Computed values

tetragonal intermetallic BaPd2Ga2 in I4/mmm was studied in PBEsol, for its lowest face, where its surface energy equals 0.80 J/m² and its WF equals 1.83 eV.
tetragonal LuSb2O4Cl in P4/mmm was studied in HSE, where its calculated smallest direct band-gap energy E_g,dir equals 2.45 eV.
Within GGA-PBE, tetragonal intermetallic PtTl2 in I4/mcm is found to have a magnetic moment per atom of 0.00 Bohr magnetons per atom.
Li2PdF4 in I4/m was studied in r²SCAN+rVV10, where its magnetic moment per atom equals 0.00 Bohr magnetons per atom.
MoS2:Nb,Cl ([Nb] = 10^20.7 cm⁻³, [Cl] = 10^20.15 cm⁻³) grown at 1100 °C with anion share 0.86 was studied in our DFT code (r²SCAN), where its log₁₀ of the valence-band hole concentration in cm⁻³ equals 20.56 and its solute supersaturation Δμ equals 0.156 eV.
tetragonal ZrGeTe in I4/mmm was studied in r²SCAN+rVV10, where its formation energy equals -0.88 eV atom⁻¹.
F|Ge1Si1Ge2Si1|F at −3% strain with 8.3×10¹² electrons per cm² was studied in our DFT code (LDA, rigid bands), where its Stark shift of the band gap equals -47 meV and its CET equals 1.92 nm.
Within r²SCAN+rVV10, cubic intermetallic RbPd2 in Fd-3m is found to have a magnetic moment per atom of 0.00 Bohr magnetons per atom.
GaInPSb grown cation layer first on InAs strained by −0.8%, with P–Ga pairs incorporated was studied in HSE06 with PBE spin-orbit shift and PBE potential alignment (remark: positive if it keeps its carrier in the second material), where its offset between the valence band maxima equals -0.307 eV and its conduction-band discontinuity ΔE_C equals 0.307 eV.
2H-BaMnO3 in P6_3/mmc was studied in r²SCAN+U, where its calculated smallest direct band-gap energy E_g,dir equals 2.75 eV.
Ti3AlC2 MAX phase was studied in GGA-PBEsol, where its magnetic moment per atom equals 0.00 Bohr magnetons per atom.
Within our DFT code (r²SCAN), Cu2O (dopant: Li, doping density: 10^15.2/cm³, growth: 650 °C at anion share 1) is found to have a log10(compensating charge concentration [cm^-3]) of 14.23.
Within GGA-PBE, the (001) surface of tetragonal intermetallic TiCd in P4/nmm is found to have a surface energy σ of 0.83 J/m².
Within r²SCAN, tetragonal cesium calcium hydride (Cs2CaH4) in I4/mmm is found to have a volume per atom of 23.4 Å^3/atom.
orthorhombic potassium lithium oxide (KLiO2) in Cmme was studied in HSE, where its calculated smallest direct band-gap energy E_g,dir equals 5.82 eV.
Within r²SCAN+rVV10, orthorhombic HfNBr in Pmmn is found to have a formation energy of -1.93 eV atom⁻¹.
Within r²SCAN, the (001) surface of tetragonal zirconium vanadium silicide (ZrVSi) in I4/mmm is found to have a work function Φ of 3.02 eV.
Within r²SCAN, hexagonal GdHI in P-6m2 is found to have a maximum on-site magnetic moment of 7.04 μB, a magnetisation μ_0M of 1.39 T and an absolute DOS spin polarization at E_F of 27 %.
CdI2-type MgI2 was studied in rev-vdW-DF2, where its density equals 4.49 g/cm3. Measurements on it find a density of 4.43 g/cm³ (298 K).
Within r²SCAN, tetragonal lanthanum palladium silicide (LaPdSi3) in I4mm is found to have a density of 5.96 g/cm3, an E_hull (compound itself excluded from the hull) of 6 meV/atom, a cohesive energy of 5.13 eV atom⁻¹ and an electronic density of states at the Fermi level N(E_F) of 0.24 per eV per atom.
the Hg–S center in GaN was studied in HSE06 configuration-coordinate curves (equal parabolas), with PBE+U band edges corrected to HSE06, where its classical barrier for hole capture equals 0.155 eV.
Within our DFT code (r²SCAN), SnS, doped with 10^19.58 cm⁻³ Na, grown at 520 °C with anion share 1 is found to have a log₁₀ of the valence-band hole concentration in cm⁻³ of 20.12, an acceptor ionization energy of 0.00141 eV, a log10(compensating charge concentration [cm^-3]) of 13.79 and a solute supersaturation Δμ of -0.265 eV.
The (001) surface of monoclinic uranium vanadium oxide (U2V2O11) in C2/m was studied in r²SCAN+rVV10, where its surface energy σ equals 0.51 J/m².
Within r²SCAN+rVV10, Hf2N2Po in P63/mmc is found to have a magnetic moment per atom of 0.00 Bohr magnetons per atom.
Within r²SCAN, Ca5Pd2Pb in I4/mcm is found to have a density of 4.54 g/cm3, an E_hull (compound itself excluded from the hull) of 2 meV/atom, a cohesive energy of 3.33 eV atom⁻¹ and an electronic density of states at the Fermi level N(E_F) of 0.53 per eV per atom.
Within r²SCAN, hexagonal intermetallic CaLaNi4 in P6_3mc is found to have a volume per atom of 15.8 Å^3/atom.
tetragonal LaOI in P4/nmm was studied in r²SCAN+D4, where its magnetic moment per atom equals 0.00 Bohr magnetons per atom.
cubic intermetallic PaAu2Al in Fm-3m was studied in r²SCAN, where its volume per atom equals 20.3 Å^3/atom.
Within r²SCAN+rVV10, cubic intermetallic SrPtBe in P2_13 is found to have a magnetic moment per atom of 0.00 Bohr magnetons per atom.
Pt(100)|MgO|NiO|MgO at +1% strain was studied in VASP (PBE+U), where its surface work function equals 3.53 eV, its ΔE_ord equals 68.4 meV, its film stress × thickness equals -11.1 N/m and its W_sep equals 0.705 J/m².
WS2 (dopant: Ta, doping density: 10^20.62/cm³, growth: 1100 °C at anion share 0.65) was studied in HSE06 defect energies in mass action (remark: in holes, at the solubility limit), where its log10 of the doping limit in cm⁻³ equals 20.75.
ellisite (Tl3AsS3) was studied in HSE, where its calculated smallest direct band-gap energy E_g,dir equals 1.74 eV.